Calculated properties

With HSE, we obtain for Ni5Ga6 in Immm a density of states within about 0.4 eV of the Fermi level of 0.298 states/eV per atom.
With LDA, we obtain for the point defect Al_{As} (q = 0) (site 3 of 7) in InGa₃Al₃As₇ in R3m (42-site supercell, all Δμ = 0 relative to the elemental phases) (remark: doubtful: it includes the strain energy of another functional's geometry) a defect formation energy of 2.48 eV.
With r²SCAN+SOC, we obtain for the (311) L12 Pt₃Ag surface in Pm-3m (3.6 Å thick layer) a calculated band gap of 0.00 eV.
With HSE, we obtain for the (001) In₂HfCl₂Br₄ surface in C2/m (6.0 Å thick layer) an ionization potential of 7.02 eV.
With GGA-PBEsol, we obtain for the (100) VCo₃Ni₄ surface in I4/mmm (6.9 Å thick layer) (remark: doubtful) a work function of 4.79 eV.
Calculations on the point defect P_{Te} (next to 5 La and 1 Te) in La₃NTe₃ in C2/m (P doping level: 16.7%) with AM05+SOC yield a calculated gap between filled and empty levels of 0.183 eV.
With MACE-MPA-0 (machine-learned potential), we obtain for the (110) surface of ScW in P4/nmm (9.1 Å film) a surface energy of 1.69 J/m².
Calculations on Mg₃RhAl₃Si₂ in P-62m with PET-MAD-S 1.6 (machine-learned potential) yield a lowest optical phonon at the zone centre (negative if imaginary) of 162.1 cm⁻¹.